the reaction SiH2Cl2* → SiHCl2* + H* on Si-terminated IrSi(011) (axes b < a < c) precovered with 10.2 F per nm², 1.57 nm² cell by harmonic transition-state theory on rev-vdW-DF2 (remark: this method missed its lab check on clean surfaces' barriers; the layer has a lower arrangement that the search missed; the surface itself rearranges; counts from the reactant's rearranged layer; the search may have missed a lower arrangement of the layer; may include a further rebuilding of the surface) → log10(s$_{r}$) at 300 °C, with s$_{r}$ the reactive sticking coefficient without blocking by the layer -7.7
unpassivated Si(111) surface in the 2×2 adatom–rest-atom structure, Si atom (bonded to 3 C and N) of intact adsorbed SiMe3(NMe2), coverage 0.65 per nm² by r2SCAN+rVV10 (remark: the real surface's full reconstruction is left out) → shortest Si–C bond 1.85 angstrom, longest Si-C bond distance 1.87 angstrom, silicon–nitrogen bond length 1.86 angstrom, vertical distance above the highest heavy atom of the adsorbate-free surface 2.9 angstrom
a single Bi adatom at an A step (with a square microfacet) of Pd(111) by GGA-PBEsol → distance to the nearest Pd atom at the step's foot 2.70 angstrom, q$_{Bader}$ at the step foot 0.62 e, magnitude of the Hirshfeld-partitioned spin moment at the step foot 0.00 μB
reaction of adsorbed MoI$_{4}$ with adsorbed Si to give adsorbed MoI$_{3}$ and adsorbed SiI on Mo(110) pre-covered with 10.7 Si atoms per nm², 1.12 nm² cell by harmonic transition-state theory on RPBE//rev-vdW-DF2 (remark: an adsorbed state may be short-lived; a lower path, on which other bonds change too, may exist; may be too fast, as any rise to the separated fragments isn't counted) → log10(k$_{f}$/s⁻¹) at 200 °C, per site at unit coverages 5.4, log10(k$_{f}$/s⁻¹) at 300 °C, per site at unit coverages 6.6, log10(k$_{f}$/s⁻¹) at 400 °C, per site at unit coverages 7.4
amorphous In-Ga-Zn oxide (In:Ga:Zn = 3:1:1), O atom (bonded to 3 In and 1 Ga; 3.70 Å from the defect) at an O vacancy (charge +2; the missing O was bonded to 2 In and 2 Zn; nearest metals Zn at 2.1 Å, In at 2.2 Å, In at 2.4 Å, Zn at 3.1 Å and In at 3.8 Å) by LAK on r2SCAN geometries (remark: such values missed their lab check; a learned potential made the glass) → NQCC C_Q for ¹⁷O 3.39 MHz
Nb3B4 (Immm) by r2SCAN + SOC + Boltzmann transport (remark: the same calculation in r2SCAN missed its lab check) → a-axis electron mean free path at 295 K, ρλ/ρ$_{ph}$ 11.0 nm, λ$_{b}$ at 295 K, electron mean free path from (ρλ)_b/ρ$_{ph}$,b 10.4 nm, electron mean free path λ along c at 295 K, from the ρλ product and the phonon-limited resistivity 11.0 nm, current-weighted electron MFP along a at 295 K 11.7 nm, current-weighted electron MFP along b at 295 K 11.3 nm, c-axis electron mean free path at 295 K (current-weighted average) 11.7 nm
aqueous-phase scission of the Si-O linkage by HF in the Si(CH$_{3}$)(OH)$_{2}$-OSiH$_{3}$ cluster representing a low-κ SiCOH dielectric, 1 further explicit water, etchant at 1 mol/L, associative path by PBE0-D3(BJ)/SMD//B3LYP-D4 (remark: this method missed its lab check) → relative Gibbs energy of the pre-reactive complex (25 °C, separated reactants as zero) 16.4 kJ mol⁻¹, Gibbs energy change at 25 °C on going from the separated reactants to transition state 1 (Si-F formation accompanied by 2 H transfers) 88.9 kJ mol⁻¹, ΔG$_{IM}$ relative to the sum of the isolated reactants (adduct intermediate, T = 25 °C) 62.3 kJ mol⁻¹, Gibbs free energy of TS2 (Si–O bond cleavage with 2 H transfers) relative to the separated reactants at 25 °C 79.6 kJ mol⁻¹, ΔG of the product complex vs. separated reactants (25 °C) 4.1 kJ mol⁻¹
shorted thin-film capacitor of wurtzite-structured Ga$_{0.67}$Sc$_{0.33}$N(0001) with Al-terminated IrAl(001) as top and bottom electrodes, 8 cation planes thick, ordered alloy with zigzag chains of the rarer cation, CsCl-type IrAl strained to fit the film, abrupt single-domain model by HSE06 band edges on the r2SCAN+rVV10 line-up (remark: this method missed its lab check) → conduction-band offset from the electrode Fermi level (P away from the interface) 0.97 eV, electron SBH at the interface on the head side of the polarization vector 2.26 eV, hole Schottky barrier height with polarization pointing away from the interface 3.36 eV, hole Schottky barrier height with polarization pointing toward the interface 2.07 eV